First-principles data

When the etch step (*O)3SiF + HF(g) + NH3(g) → (*O)2SiF2 + *OH + NH3(g) (HF breaking the Si-O back bond, with NH3 as the proton's relay) on α-quartz SiO2(10-10) with 7.6 vicinal silanols per nm² (1.31 nm² surface cell) is calculated with rev-vdW-DF2//r²SCAN+rVV10 (remark: not checked against measurements; the reference surface relaxed to a lower form), the ΔE (separated reactants → separated products) is 0.21 eV, the reaction energy E_rxn (separated reactants to separated products, best of the sites sampled) is -0.30 eV and the reaction energy before product desorption (relative to isolated reactants) is -0.16 eV.

We ran r²SCAN+rVV10//rev-vdW-DF2 on the reaction Rh(cod)* → Rh(cyclo[CCH2CH2CHCHCH2CH2CH])* + H* on Rh(100) (cod: 1,5-cyclooctadiene) (remark: this method puts whole depositions too far uphill) and found that its energy of reaction with all species adsorbed separately is -0.38 eV.

When the reaction Si2H5* → SiH(SiH3)* + H* (decomposition of an adsorbed fragment; the group's H moves to a surface Ge atom that is bonded to its site, and its Si atom bonds to a surface Ge atom that is bonded to its site) at neighbouring atoms of two dimers in one row (Ge-Si2H5 and Ge-H) on otherwise clean germanium (001)-(2×1) surface (2.56 nm² surface cell) is calculated with HSE06-D3(BJ)//r²SCAN+rVV10 (remark: not checked against measurements; a state with two lone dangling bonds may have a lower, spin-polarized form), the reaction energy ΔE is 0.14 eV.

We ran rev-vdW-DF2 on the reaction Ru(CH2CHCHCH2)(PhEt)* + O* → Ru(PhEt)* + CH2CHCHCH2O* on Ru(10-11) (PhEt: ethylbenzene) (remark: this method puts whole depositions too far uphill; an adsorbate's ring lies on the surface, and has nearly left its metal) and found that its energy of reaction with all species adsorbed separately is 0.72 eV.

When the reaction Al(CH3CH(CH2)CH3)2* + Ni(tmeda)Cl2* → Al(CH3CH(CH2)CH3)2Cl* + Ni(tmeda)Cl* on Al-terminated NiAl(100) (tmeda: tetramethylethylenediamine) is calculated with r²SCAN+rVV10//rev-vdW-DF2 (remark: this method puts whole depositions too far uphill), the energy of reaction with all species adsorbed separately is -0.02 eV.

When the reaction Al(Me-amd)I2* → Al(Me-amd)I* + I* on Al/Ir-terminated IrAl(110) (Me-amd: N,N'-dimethylacetamidinate) is calculated with optB88-vdW//rev-vdW-DF2 (remark: this method puts whole depositions too far uphill; an adsorbate has partly split), the energy of reaction with all species adsorbed separately is -0.54 eV.

When CCCC(CF2)O* dissociating to CCCC(CF)O* + F* on Al/Cu-terminated η2-CuAl(001) (b < c < a) is calculated with r²SCAN+rVV10//rev-vdW-DF2 (remark: not checked against measurements; the surface itself rearranges), the energy of reaction with all species adsorbed separately is -1.32 eV.

When the reaction As-As + H2 → As-H + H-As of one molecule with one As-As bond in amorphous As2Se3 (at one 2.54 Å bond picked for a low transition state, with the attacked As bonded to 2 Se and 1 As, and the leaving As to 2 Se and 1 As at angles of 84° and 99° to the bond) is calculated with r²SCAN on r²SCAN+rVV10 geometries (remark: the same calculation in r2SCAN+rVV10 missed its lab check on reaction energies; a learned potential made the glass), the ΔE_rxn (vs. free molecule + empty glass, negative = favourable) is 0.83 eV.

We ran optB88-vdW//rev-vdW-DF2 on the reaction Al(N(CH3)2)2Br* → Al(N(CH3)2)Br* + N(CH3)2* on Al-terminated D023-ZrAl3(110) (remark: this method puts whole depositions too far uphill) and found that its energy of reaction with all species adsorbed separately is -0.29 eV.

We ran HSE06-D3(BJ)//r²SCAN+rVV10 on the reaction O-H* + O-BCl2* → (O)2BCl* + HCl (later ligand exchange; following O-H* + BCl3 → O-BCl2* + HCl; the grafted B is bonded to one O of the surface) on hydroxylated α-Al2O3(0001) with 15.3 bridging OH/nm² (1.37 nm² surface cell) (remark: not checked against measurements) and found that its reaction energy to separated products at the most favorable site found is -0.10 eV.

When the reaction Hf-O + HBr → Hf-Br + H-O of one molecule with one Hf-O bond in amorphous HfSiO4 (at one 2.17 Å bond picked as typical, with the attacked Hf bonded to 6 O, and the leaving O to 3 Hf at angles of 104° and 121° to the bond) is calculated with r²SCAN+rVV10 (remark: this method missed its lab check on reaction energies; a learned potential made the glass; other bonds change too; the search is unsure in glasses with a metal; the molecule falls apart with no barrier), the ΔE_rxn (vs. free molecule + empty glass, negative = favourable) is 0.53 eV.

We ran rev-vdW-DF2 on the reaction Ru(cyclo[CH2CHCHCHCHCH])(C6H6)* → Ru(C6H6)* + cyclo[CH2CHCHCHCHCH]* on Al/Ru-terminated RuAl(110) (remark: this method puts whole depositions too far uphill; an adsorbate's ring lies on the surface, and has nearly left its metal) and found that its energy of reaction with all species adsorbed separately is -0.96 eV.

We ran optB88-vdW//rev-vdW-DF2 on dissociation of adsorbed CCHCHC into 2 adsorbed CHC on Ir(100) (remark: not checked against measurements) and found that its energy of reaction with all species adsorbed separately is -0.30 eV.

When the reaction Si-O + H2S → Si-SH + H-O of one molecule with one Si-O bond in organosilicate glass (SiCOH) with CH2 as a quarter of its bridges (modelled as Si32C16O48H32) (at one 1.62 Å bond picked as typical, with the attacked Si bonded to 3 O and 1 C, and the leaving O to 2 Si at an angle of 133° to the bond) is calculated with rev-vdW-DF2 on r²SCAN+rVV10 geometries (remark: the same calculation in r2SCAN+rVV10 missed its lab check on reaction energies; the glass is a bond-switching model; the attacked bond doesn't fully break), the ΔE_rxn (vs. free molecule + empty glass, negative = favourable) is 1.64 eV.

We ran optB88-vdW//rev-vdW-DF2 on the reaction AlH2(Cp)* → AlH(Cp)* + H* on Al/Cu-terminated θ-CuAl2(101) (remark: this method puts whole depositions too far uphill) and found that its energy of reaction with all species adsorbed separately is -0.19 eV.

When the surface reaction CH3OH(ads) → CH3O(ads) + H(ads) on Mo(110) precovered with 2.3 ethylcyclopentadienyl groups per nm² (surface cell area 1.75 nm²) is calculated with optB88-vdW//rev-vdW-DF2 (remark: not checked against measurements), the energy of reaction with all species adsorbed separately is -1.47 eV.

We ran RPBE//rev-vdW-DF2 on the dissociation of adsorbed Si3H8 into adsorbed SiH3SiH2 and SiH3 on the Co/Si-terminated CoSi(100) surface bearing 1.3 N,N'-diisopropylacetamidinate (iPr-amd) per nm² (1.56 nm² cell, iPr-amd: N,N'-diisopropylacetamidinate) (remark: not checked against measurements; an adsorbate has partly split; an adsorbed state may be short-lived; it may split as it lands) and found that its energy of reaction with all species adsorbed separately is -0.91 eV.

When the reaction P=O + HCl → P(Cl)-OH of one molecule with one P=O bond in BPSG with an atomic ratio B:P:Si = 3:2:14 (modeled as Si28B6P4O75) (selected typical bond: 1.45 Å, bonds from target P to O: 1.45, 1.57, 1.57 and 1.58 Å, coordination of the double-bond O: 1 P) is calculated with r²SCAN on r²SCAN+rVV10 geometries (remark: the same calculation in r2SCAN+rVV10 missed its lab check on reaction energies; the glass is a bond-switching model), the ΔE_rxn (vs. free molecule + empty glass, negative = favourable) is 1.07 eV.

When the etch step (*Si)SiF3 + H2O(g) → *SiH + SiF3(OH)(g) (H2O breaking the last Si-Si back bond; once the site has reacted with 2 F2) on fluorine-terminated silicon (110) with one Si-F bond per top-layer atom (1.25 nm² surface cell) is calculated with RPBE//r²SCAN+rVV10 (remark: not checked against measurements; may include the relief of strain in an etched pit), the ΔE (separated reactants → separated products) is -3.28 eV, the reaction energy before product desorption (relative to isolated reactants) is -3.08 eV and the energy required to desorb the volatile reaction product is -0.20 eV.

When the elementary step *SiCl3F → *SiCl3 + *F on the Ni/Si-terminated (010) facet of NiSi in the cell setting with b < a < c is calculated with optB88-vdW//rev-vdW-DF2 (remark: not checked against measurements), the energy of reaction with all species adsorbed separately is -0.98 eV.

When the elementary step CH2CCH2* + O* → CH2CCH* + OH* on Pt(111) is calculated with optB88-vdW//rev-vdW-DF2 (remark: not checked against measurements), the energy of reaction with all species adsorbed separately is 0.09 eV.

When the reaction SiBr2CH3* → CH3* + SiBr2* on Si-terminated HfSi(210) (axes b < c < a) is calculated with rev-vdW-DF2 (remark: not checked against measurements), the energy of reaction with all species adsorbed separately is 0.76 eV.

When the dissociation of adsorbed SiH3Cl to adsorbed SiH2Cl and H on Sc/Si-terminated ScSi(010) (unit cell with c < a < b) is calculated with r²SCAN+rVV10//rev-vdW-DF2 (remark: not checked against measurements), the energy of reaction with all species adsorbed separately is -0.54 eV.

When the elementary reaction cyclo[C(CH3)(SiCl)CHCHCHCH]_ads → cyclo[C(CH3)(Si)CHCHCHCH]_ads + Cl_ads over Si-terminated ZrSi2(021) (axis setting c < a < b) is calculated with RPBE//rev-vdW-DF2 (remark: not checked against measurements), the energy of reaction with all species adsorbed separately is -1.13 eV.

When the reaction HfHCp(NH)* → HfCp(NH)* + H* on Hf/N-terminated HfN(100) is calculated with RPBE//rev-vdW-DF2 (remark: this method puts whole depositions too far uphill), the energy of reaction with all species adsorbed separately is 0.67 eV.

When the reaction Ti(CH3CH(CH2)O)* → Ti* + CH3CH(CH2)O* on Si/Ti-terminated Ti5Si3(0001) is calculated with rev-vdW-DF2 (remark: this method puts whole depositions too far uphill; the program warned about an electronic state), the energy of reaction with all species adsorbed separately is 0.41 eV.

We ran r²SCAN on r²SCAN+rVV10 geometries on the reaction Mg-O + HF → Mg-F + H-O of one molecule with one Mg-O bond in MgAl2O4 in the amorphous state (one site picked for a low TS, d(Mg–O) = 2.01 Å, CN(attacked Mg) = 5 O, CN(leaving O) = 2 Al + 1 Mg, angles to the bond at O = 98°, 151°) (remark: the same calculation in r2SCAN+rVV10 missed its lab check on reaction energies; a learned potential made the glass; other bonds change too; the search is unsure in glasses with a metal; the attacked bond doesn't fully break) and found that its ΔE_rxn (vs. free molecule + empty glass, negative = favourable) is -0.88 eV.

When the reaction Ga-O + HCl → Ga-Cl + H-O of one molecule with one Ga-O bond in InGaZnO4 in the amorphous state (d(Ga–O) = 1.87 Å, chosen as typical, attacked GaO_5 site, leaving O coordinated by 1 Ga, 2 Zn and 1 In (103°, 106°, 131° to the bond)) is calculated with rev-vdW-DF2 on r²SCAN+rVV10 geometries (remark: the same calculation in r2SCAN+rVV10 missed its lab check on reaction energies; a learned potential made the glass; other bonds change too; the search is unsure in glasses with a metal; the molecule falls apart with no barrier; the attacked bond doesn't fully break), the ΔE_rxn (vs. free molecule + empty glass, negative = favourable) is 1.75 eV.

We ran RPBE//r²SCAN+rVV10 on the etch step H(g) → H (on its neighbour Ge), with the surface's Ge-Ge parted (the first reaction of H• near the Si-Ge back bond of (*Ge)(*Si)SiH2; once the site has reacted with 1 H2) on 2×1-reconstructed Si0.5Ge0.5(100) surface, one H per dimer atom (near the site: one Ge atom starts bonded to Si at 2.39, Ge at 2.43, Ge at 2.44, Ge at 2.45 Å, 1.22 nm² cell) (remark: not checked against measurements; one random arrangement of the alloy) and found that its reaction energy relative to the separated reactants is -0.82 eV.

When the reaction H2* + Cl* → HCl* + H* on Si-terminated PtSi(011) (axes b < a < c) precovered with 6.3 Cl per nm² (surface cell area 1.58 nm²) is calculated with r²SCAN+rVV10//rev-vdW-DF2 (remark: not checked against measurements; the layer rearranges into a higher form than its reference, and a lower one may exist; the surface itself rearranges), the energy of reaction with all species adsorbed separately is -0.08 eV.

When bond scission in SiH4* yielding SiH3* + H* on Si-terminated TaSi2(10-12) after adsorption of an additional 11.8 Si atoms nm⁻² (surface cell area 1.53 nm²) is calculated with r²SCAN+rVV10//rev-vdW-DF2 (remark: not checked against measurements), the energy of reaction with all species adsorbed separately is -1.37 eV.

When the reaction MoH2(cyclo[CCHCHCHCH])(Cp)* → MoH2(Cp)* + cyclo[CCHCHCHCH]* on Si-terminated Mo5Si3(110) is calculated with optB88-vdW//rev-vdW-DF2 (remark: this method puts whole depositions too far uphill), the energy of reaction with all species adsorbed separately is -0.86 eV.